Task: estimate the DFT-PBE result for NiPt₂ in P3̄m1.
Answer: net spin moment 0.48 μB per atom